Computed values

sodium ditellurite in C2/c was studied in r2SCAN, where its net magnetic moment μ equals 0.0 μB per atom. Within r2SCANh, Ba2ZnN2 (barium zinc nitride) in I4/mmm is found to have a net magnetic moment μ of 0.0 μB per atom. Ba3Rh(CN)3 in P6_3/m was studied in r2SCAN, where its net magnetic moment μ equals 0.0 μB per atom. OsPdSb6 (osmium palladium antimonide) in C2/m was studied in r2SCAN+rVV10, where its net magnetic moment μ equals 0.0 μB per atom. Cu7CdIn8Te16 in I-4 was studied in HSEsol, where its net magnetic moment μ equals 0.0 μB per atom. Within r2SCAN+rVV10, ZnTiNb2O8 (zinc titanium niobium oxide) in C2/c is found to have a net magnetic moment μ of 0.0 μB per atom. Within HSE06+D3, Bi2SnS4 (bismuth tin sulfide) in R-3m is found to have a net magnetic moment μ of 0.0 μB per atom. Bi11GaF36 (bismuth gallium fluoride) in C2 was studied in r2SCAN0, where its net magnetic moment μ equals 0.0 μB per atom.